Calculations on a (001) slab of PdNi (about 9 Å thick ({311} on the underlying cubic axes)) with r²SCAN yield a work function of 4.70 eV.
With HSE, we obtain for VW3Pd2 (P4mm) a density of states within about 0.4 eV of the Fermi level of 0.666 states/eV per atom and an energy of mixing from V2Pd and W2Pd in the P4/nmm structure of 16.97 meV/atom.
With N12-SX, we obtain for BaSrSi (F-43m) a calculated band gap of 0.50 eV.
Calculations on the (0 0 1) surface of TiNb2Si6 (C222) (13.1 Å film) with r2SCAN+SOC yield a calculated band gap of 0.00 eV.
With r²SCAN, we obtain for the (0 0 1) surface of CuSnSbSe3 (P2_1/m) (8.7 Å film) a calculated band gap of 0.68 eV.
Calculations on Al(Ti)⁰ in Ti2NbRu6Al3 (P-3m1) (36-atom cell, from the pure elements) with r2SCAN+SOC (remark: doubtful: it includes the strain energy of another functional's geometry) yield a defect formation energy of 0.55 eV.
With vdW-DF3-opt2, we obtain for V(Ir)⁰ in CrIr2Zn (P4/mmm) (32-atom cell) a density of states within about 0.4 eV of the Fermi level of 0.772 states/eV per atom.
With optB86b-vdW, we obtain for FrLiPo (P4/nmm) (remark: doubtful: it includes the strain energy of another functional's geometry) an energy of formation of -0.93 eV per atom.
With r²SCAN, we obtain for V(In)⁰ in Mg7In (C2/m) (32-atom cell, In-rich) a defect formation energy of 1.50 eV.
Calculations on the (0 0 1) surface of ScFe4Si2 (P4_2/mnm) (5.6 Å film) with HISS yield a calculated band gap of 0.00 eV.
With r²SCAN, we obtain for WPt2 (Immm) a density of states within about 0.4 eV of the Fermi level of 0.496 states/eV per atom.
Calculations on Si substituting for As in Ca3AsP2 (P-62m) (1 in 6) with HSE (remark: doubtful: it includes the strain energy of another functional's geometry) yield a substitution energy of 2.29 eV.
With HISS, we obtain for the (1 1 0) surface of Cs2Pd3S4 (Fmmm) (10.8 Å film) (remark: doubtful: the run may have ended in a false, metastable or unconverged electronic or spin state) a work function of 4.29 eV.
Calculations on SnZnTe2 (Pmmn) with rev-vdW-DF2 yield a volume of 31.4 Å³ per atom.
Calculations on the (11-20) surface of Sr2NiGe (R3m) (6.3 Å film) with MACE-MPA-0 (machine-learned potential) yield a surface energy of 0.59 J/m².
With GGA-PBEsol, we obtain for ordered Ba0.5Ca1.5PdO3 (C2) (remark: doubtful) a mean electron mass of 0.99 electron masses.